Calculated properties

an isolated pair of neutral Al and Ti atoms, lowest electronic state found, relative to the separate atoms; scalar-relativistic Hartree-Fock (remark: not checked against measurements); V(r = 0.15 Å): 10040.9 eV; V(r = 0.2 Å): 5744.2 eV; V(r = 0.25 Å): 3623.0 eV; V(r = 0.3 Å): 2477.6 eV; V(r = 0.35 Å): 1737.8 eV; V(r = 0.4 Å): 1216.1 eV
gaseous Si(CH3)2(N(CH3)2)(N(CH2)(CH3)); ωB97X-D3(BJ); dipole moment: 1.29 D
free-standing 2H-MoTe<sub>2</sub> monolayer with an Mo interstitial inside the layer; DFT-HSE06 (remark: such values missed their lab check); E(+1/+2) - E<sub>VBM</sub>: -0.28 eV; E<sub>CBM</sub> - E(+1/+2): 1.85 eV; (+2/+1) charge transition level relative to the vacuum level: -5.50 eV; E(0/+1) - E<sub>VBM</sub>: 0.40 eV; donor ionization energy (0/+1): 1.17 eV; (+1/0) charge transition level relative to the vacuum level: -4.82 eV
isolated neutral Cr–Hg atom pair, lowest-lying state found, classical elastic scattering, repulsive part of the interaction, Hg initially at rest, vs. Cr lab kinetic energy; scalar-relativistic r2SCAN (remark: not checked against measurements); nuclear stopping cross-section ε<sub>n</sub> at an incident energy of 126 eV: 192 eV Å²; nuclear stopping cross-section ε<sub>n</sub> at an incident energy of 378 eV: 355 eV Å²; nuclear stopping cross-section ε<sub>n</sub> at an incident energy of 1259 eV: 661 eV Å²; nuclear stopping cross-section ε<sub>n</sub> at an incident energy of 3778 eV: 1080 eV Å²
gaseous PdCl2(cod), cod: 1,5-cyclooctadiene; ωB97M-V//PBE0-D3(BJ); ground-state multiplicity: 1
Hf<sub>0.5</sub>Zr<sub>0.5</sub>O<sub>2</sub> + 6.25 at.% Fe (cation basis), orthorhombic Pbca, antipolar, with 1.56% of O sites empty to balance the dopant charge, stress-free, Hf<sub>15</sub>Zr<sub>15</sub>Fe<sub>2</sub>O<sub>63</sub> SQS supercell, one configuration; HSE06 on r2SCAN+rVV10 geometries (remark: not checked against measurements); calculated band-gap energy (counting any defect levels): 3.8 eV
gaseous OF, name: oxygen monofluoride; binary-encounter-Bethe (BEB) theory on Hartree-Fock orbitals with an ωB97M-V threshold (remark: not checked against measurements); k<sub>ion</sub> (Maxwellian electrons, k<sub>BT</sub> = 2 eV): 6.1e-18 m³/s; k<sub>ion</sub> (Maxwellian electrons, k<sub>BT</sub> = 3 eV): 9e-17 m³/s; k<sub>ion</sub> (Maxwellian electrons, k<sub>BT</sub> = 5 eV): 1e-15 m³/s; k<sub>ion</sub> (Maxwellian electrons, k<sub>BT</sub> = 10 eV): 8.7e-15 m³/s
a free-standing (001) film of 6 cation layers cut from polar orthorhombic (Pca21) Hf0.5Zr0.5O2, polar axis c, Hf and Zr in alternate planes, with 1 × (3 O replaced by 2 N) on each face per 26 Å² cell, faces named by its polarization as cut; r2SCAN+rVV10 (remark: not checked against measurements; the film left that phase as it relaxed, and what it became depends on the search); average bond length of 4-fold coordinated N at the negative polar surface: 2.16 Å; mean Bader charge on N atoms coordinated to 4 cations on the negatively poled surface: -1.72 e; average bond length of 2-fold coordinated O at the negative polar surface: 2.03 Å; mean Bader charge on O atoms coordinated to 2 cations on the negatively poled surface: -1.31 e
Si-N cleavage reaction in silicon nitride wet etching by aqueous H<sub>2</sub>PO<sub>4</sub>⁻ (model cluster SiF<sub>3</sub>-N(SiH<sub>3</sub>)<sub>2</sub>), 1 M etchant, 3 more waters treated explicitly, associative channel; ωB97M-V/SMD//B3LYP-D4 (remark: this method missed its lab check); ΔE(IM3, adduct) relative to separated reactants: -79.3 kJ mol⁻¹; ΔE<sub>elec</sub> of hydrogen-transfer TS4 relative to infinitely separated reactants: -56.0 kJ mol⁻¹; electronic energy of INT4 (adduct) relative to the separated reactants: -89.5 kJ mol⁻¹; ΔE<sub>elec</sub> of the adduct Int5 relative to infinitely separated reactants: -100.0 kJ mol⁻¹; electronic energy of the sixth transition state relative to the separated reactants (Si-N breaks): -80.2 kJ/mol; ΔE<sub>elec</sub> of the product complex vs. separated reactants: -98.5 kJ mol⁻¹
transfer of one H atom from adsorbed cyclo[CCHCHCHCH] to the surface, giving cyclo[CCCHCHCH]*, on the aluminum-terminated (100) facet of RuAl; optB88-vdW//rev-vdW-DF2 (remark: not checked against measurements); energy change of the surface reaction, each species adsorbed on its own: -0.06 eV
the gas-phase dissociative electron attachment e⁻ + SiHI → SiI + H⁻; r2SCAN-D4//ωB97X-D3(BJ) (remark: not checked against measurements); E<sub>th</sub> (thermochemical, 0 K): 2.23 eV
bilayer of MoSSe (Se-Mo-S from the bottom) on MoSe2 sliding from AbA BcB to AbA CaC stacking, stacking written from the bottom layer up, anion sites capitalized, lattice mismatch fully accommodated by strain; r2SCAN+rVV10 (remark: not checked against measurements); lattice constant: 3.267 Å; in-plane biaxial strain of the MoSe<sub>2</sub> layer: -1.06 %; biaxial strain of the MoSSe (Se-Mo-S from the bottom) layer: 0.98 %; magnitude of the electrostatic potential step across a lone MoSSe layer on this lattice: 0.733 V; electrostatic potential step change (top − bottom, in vacuum): 84.7 mV; 2D ferroelectric polarization (half the magnitude of the out-of-plane dipole change per area on switching): 0.375 pC/m
interstitial C at the L1_2 Al<sub>3</sub>Sc Σ5 (210)[001] symmetric tilt grain boundary, boundary loaded with 0.89 solute atoms per nm²; r2SCAN + Landauer transport (remark: this method missed its lab check on pure metals' clean boundaries); segregation-induced change in GB specific resistance: 0.27 fΩ m²; specific resistance: 1.81 fΩ m²; mean reflection coefficient for electrons: 51.0 %; G/A (Landauer): 0.2824 ×10¹⁵ S/m²
CHCHCCH* → CHCHC* + CH* step on the Ni/Si-terminated NiSi(010) slab (bulk axes ordered b < a < c); rev-vdW-DF2 (remark: a much lower path may exist); length of the breaking C-C bond at the TS: 2.04 Å; abs(ν<sub>imag</sub>) at the TS, rigid slab: 272 cm^-1; net adsorbate charge at the transition state from Bader analysis: -2.75 e; ZPE(TS) − ZPE(reactant state): -0.08 eV
gaseous NsBu2⁻, singlet, anion of: di-sec-butylaminyl radical; ωB97X-D3(BJ); vibrational zero-point energy: 6.699 eV
F-terminated wurtzite ZnO(10-10) with 11.9 F/nm², reaction Zn(NH3)* + NH3(g) → Zn(NH3)2* at a top Zn atom (originally bonded to 4 F and 1 O), periodic surface cell, 1.34 nm² in area; HSE06-D3(BJ)//r2SCAN+rVV10 (remark: not checked against measurements; the surface is metastable, as it has a lower form); ligand-uptake reaction energy: -1.24 eV